DFT results

compound; system; functional; remark; barrier to hop into a neighbouring W vacancy [eV]
Na on W's site in amorphous W39Si23N38; mean over sites; PBEsol on r²SCAN geometries; "not checked against measurements; a learned potential made the glass; only 2 sites gave a value; sites were chosen for an easy hop of the host's atom"; 0.59